Compound; Space group; Theory; Result
Zr4N3O; Cmmm; HSE06; lowest optical phonon frequency at Γ (imaginary shown as negative) 157.0 1/cm
Cs2Y2CaMgSe6; Amm2; r2SCAN; "lowest optical phonon frequency at Γ (imaginary shown as negative) 23.16 1/cm; direction-averaged optical dielectric constant 4.463; direction-averaged n(0) 2.112"